Task: estimate the r2SCAN on HSE06 geometries result for interstitial H in wurtzite GaN in P63mc (charge 0, spin 1/2, about C3v symmetry, nucleus: N with 4 Ga at 1.94 to 1.95 Å, 5.18 Å from the atom with the most spin, mean of 3 alike) (remark: this charge is never the stable one).
Answer: quadrupole coupling eQVzz/h of ¹⁴N 0.06 MHz and net spin on the atom (in its Voronoi cell) 0.007 electrons

Task: estimate the DFT (r2SCAN) result for a Ti-on-Hf substitution in ZrHfO4 in Cmmm (remark: the spin is unsure).
Answer: unpaired electrons (charge 0) 0.0, unpaired electrons (charge -1) 1, unpaired electrons (charge -2) 2, local moment on the Ti atom (charge -1, in its PAW sphere) 0.88 μB and local moment on the Ti atom (charge -2, in its PAW sphere) 1.42 μB

Q: What does RPBE//rev-vdW-DF2 give for the reaction NH* → H* + N* on Ni-terminated δ-Ni2Si(100) (axes b < a < c) (remark: not checked against measurements)?
A: The reaction energy (each species adsorbed separately) is 0.67 eV.

Task: estimate the rev-vdW-DF2 result for an ordered monolayer of the thiol C11H24OS (R-SH → RS* + ½ H2, R = 11-hydroxyundecyl) on pristine Cu(111) (1-molecule cell, 3.64 molecules/nm²) (remark: this kind of calculation missed its lab check; without the metal adatoms that real thiolates bind).
Answer: monolayer thickness (from the uncoated surface's top atom to the molecules', not counting H) 10.9 Å

Task: estimate the r2SCAN-D4//ωB97X-D3(BJ) result for dissociative electron ionisation of isolated SnCl2(OH2) (products: SnCl2, H2O⁺, 2 e⁻) (remark: not checked against measurements).
Answer: thermochemical threshold energy at 0 K 13.04 eV

Task: estimate the CCSD(T)//ωB97X-D3(BJ) result for the gas-phase ion-pair formation e⁻ + B(CF3)Cl2 → B(CF3)Cl⁺ + Cl⁻ + e⁻ (remark: not checked against measurements).
Answer: thermochemical threshold energy at 0 K 9.86 eV

Task: estimate the RPBE-D3//r2SCAN+rVV10 result for H2O adsorption on Si(100)-2×1 with a single H on each atom of every dimer (adsorbed as the whole molecule, 0.85 per square nanometre) (remark: not checked against measurements).
Answer: adsorption energy (negative if bound) -0.18 eV

Task: estimate the ωB97M(2)//PBE0-D3(BJ) result for the gas-phase reaction In(CH2tBu)Cl2 → InCl2 + CH2tBu (remark: not checked against measurements).
Answer: bond dissociation enthalpy at 298 K 265.6 kJ/mol

Q: What does scalar-relativistic r2SCAN give for a free pair of neutral cobalt and tin atoms (lowest electronic state found, interaction energy divided by the bare nuclear Coulomb repulsion) (remark: not checked against measurements; r2SCAN's free Co atom has a configuration that isn't the lowest in CCSD(T))?
A: The screening function (1 Å apart) is 0.00798, the screening function (1.1 Å apart) is 0.00558, the screening function (1.2 Å apart) is 0.00386, the screening function (1.3 Å apart) is 0.00264, the screening function (1.4 Å apart) is 0.00178 and the screening function (1.5 Å apart) is 0.00118.

Q: What does CCSD(T)//ωB97X-D3(BJ) give for dissociative electron ionisation of isolated GaCl3(NH3) (products: GaCl3, NH3⁺, 2 e⁻) (remark: not checked against measurements)?
A: The thermochemical threshold energy at 0 K is 11.46 eV.

Task: estimate the DFT (LDA) result for FE-phase HfO2 (Pca21) with [Y] = 12.5% of cation sites, compensating [V_O] = 3.12% of O sites and the dopants filling consecutive cation c-planes one by one (relaxed lattice, Hf28Y4O62 simulation cell) (remark: not checked against measurements; a more distorted form of the stress-free polar phase is lower).
Answer: lattice constant a 5.181 Å, lattice constant b 5.024 Å and lattice constant c 5.049 Å

Q: What does PBEsol on HSE06 geometries give for a P-on-Si substitution in beta-Si3N4 (charge 0, spin 1/2, about C1 symmetry, nucleus: N with 1 P at 1.67 Å and 2 Si at 1.74 to 1.76 Å, 1.67 Å from the atom with the most spin) (remark: this charge is never the stable one)?
A: The isotropic ¹⁴N hyperfine coupling a is 59.0 MHz, the axial ¹⁴N hyperfine coupling b (A∥ = a + 2b) is 3.14 MHz, the quadrupole coupling eQVzz/h of ¹⁴N is -2.35 MHz and the net spin on the atom (in its Voronoi cell) is 0.091 electrons.